vdW-DF-cx predicts that Hf2N4Ti3 [P-3m1, #164] has a DOS within ~0.2 eV of E_F of 0.495 states/eV per atom.